DFT results

Crystal  Space group  Case  observed  Functional  Remark  Result
TaW6  -  thin film exposing the (10-10) face, approx. thickness: 10 Å, orientation: {541} (parent cubic basis), substitution: Mo for outermost W  -  DFT-HSE06  -  D(E) averaged from about 0.2 eV below to about 0.2 eV above EF 0.451 states/eV per atom
TiMn2Sb  #225  -  -  DFT-PBEsol  -  D(E) averaged from about 0.2 eV below to about 0.2 eV above EF 0.735 states/eV per atom; Fermi velocity averaged over the Fermi surface 2.156 10⁵ m/s; spin polarization near EF -61.90 %; modulus of rigidity (Hill average) 109.4 GPa; Hill-averaged Young's modulus 279.3 GPa; elastic stiffness c11 330.3 GPa
CdCoOS  #129  (100) surface, 11.2-Å-thick slab  -  DFT-PBEsol  -  D(E) averaged from about 0.2 eV below to about 0.2 eV above EF 0.565 states/eV per atom; spin polarization near EF -46.39 %; largest on-site spin moment 2.085 μB
NpCu2Ge2  #139  -  ordered moment = 1.2 μB (ThCr2Si2 type, for Np)  DFT (LDA)  -  D(E) averaged from about 0.2 eV below to about 0.2 eV above EF 1.935 states/eV per atom; spin polarization near EF 87.81 %; largest on-site spin moment 3.530 μB
gallium  -  thin film exposing the (010) face, thickness ≈ 12 Å, In substituted for the outermost Ga  -  DFT-HSE06  doubtful  D(E) averaged from about 0.2 eV below to about 0.2 eV above EF 0.336 states/eV per atom
HfNbSn  #139  (001) surface, 15.2-Å-thick slab  -  DFT-r2SCAN  -  D(E) averaged from about 0.2 eV below to about 0.2 eV above EF 0.428 states/eV per atom
Hf3Zr3AuSb2  #189  (10-10) surface, 20.0-Å-thick slab  -  DFT-r2SCAN  -  D(E) averaged from about 0.2 eV below to about 0.2 eV above EF 0.820 states/eV per atom
VMo2  #63  (010) surface, 6.5-Å-thick slab  -  DFT (LDA)  doubtful: the k-mesh, or the interpolation on it, may be too coarse  D(E) averaged from about 0.2 eV below to about 0.2 eV above EF 1.202 states/eV per atom
TiSi  -  (010) film, about 8 Å thick  -  r2SCAN+rVV10  -  D(E) averaged from about 0.2 eV below to about 0.2 eV above EF 0.731 states/eV per atom
Rh5Pt3  #123  (110) surface, 9.6-Å-thick slab  -  HSEsol  doubtful  D(E) averaged from about 0.2 eV below to about 0.2 eV above EF 1.085 states/eV per atom
Pt4CuSn  #12  (010) surface, 9.4-Å-thick slab  -  DFT-PBEsol  -  D(E) averaged from about 0.2 eV below to about 0.2 eV above EF 0.679 states/eV per atom
La3PSe2  #71  (001) surface, 19.2-Å-thick slab  -  r2SCAN+SOC  -  D(E) averaged from about 0.2 eV below to about 0.2 eV above EF 0.449 states/eV per atom